Computed values

According to r2SCAN meta-GGA, SnHfSi2O8 (I-4m2) has a volume of 11 Å³/atom.